Simulation summary

A sheet of InTe (R-3m) (2 layers) was studied in rVV10, where its E_vac − E_CBM equals 4.53 eV.

Hf3TiS2Se6 (C2) was studied in LDA (remark: doubtful: it includes the strain energy of another functional's geometry), where its formation energy per atom equals -1.34 eV/atom.

In the lab, SnSe (Pnma) shows a work function of 3.9 eV. rock-salt stannous selenide(1 1 0) (Fm-3m, no. 225) (film 10.5 angstroms in thickness) was studied in optB88-vdW, where its work function equals 4.43 eV.

Cs₂Rb₄Au₆SbAs₃ (Pm, no. 6) was studied in r2SCAN0 (remark: doubtful: it includes the strain energy of another functional's geometry), where its energy relative to the composition-weighted average of CsRb₂Au₃Sb₂ and CsRb₂Au₃As₂ in their R-3m forms equals 1.891 meV atom⁻¹.

The neutral copper vacancy in NaCuClI (P3m1, no. 156) (36-atom supercell) was studied in HSE, where its calculated largest E_g near the Fermi energy equals 3.248 eV and its calculated HOMO-LUMO energy gap ΔE_HL equals 0.000 eV.

Within r2SCAN+SOC, a tin dopant on an aluminum site in ScTiCu₄GaAl (P4/mmm, no. 123) (sublattice concentration 1/4) (remark: doubtful: it includes the strain energy of another functional's geometry) is found to have a substitution energy of 0.85 eV.

Within GGA-PBEsol, Ti2WCo3AlGe2 (Pm) is found to have a calculated density of 8.742 g cm⁻³, an average nearest-neighbor distance of 2.427 angstrom, an a-axis length of 6.058 angstrom, a cell length b of 3.696 angstrom, a c-axis length of 6.080 angstrom and an interaxial angle β in the conventional cell of 118.7 degrees.

PbBrI (Pnma) was studied in r²SCAN, where its calculated energy band gap equals 3.01 eV.

selenious anhydride (Pmc2₁, no. 26) was studied in GW (G0W0 from r2SCAN), where its calculated largest E_g near the Fermi energy equals 5.781 eV and its calculated HOMO-LUMO energy gap ΔE_HL equals 5.781 eV.

Within PBEsol+D3(BJ), the (10-10) surface of CaSb (P63/mmc) (12.3 Å film) (remark: doubtful: it includes the strain energy of another functional's geometry) is found to have a specific surface energy of 0.78 J/m².

Within r²SCAN, Rb substituting for Fr in FrNa2Cu3P2 (R-3m) (1 in 4) is found to have an a-axis length of 5.222 angstrom, a c-axis length of 23.44 angstrom, a mean dopant–neighbour distance over the 18 closest atoms of 3.904 angstrom and an atomic volume change ΔΩ/Ω_0 of -2.577 %.

Within MACE-MPA-0 (machine-learned potential), Ir₃RhIn₄ (I4/mmm, no. 139) (remark: doubtful: the cell is unstable against strain in DFT) is found to have a bulk modulus of 169 GPa.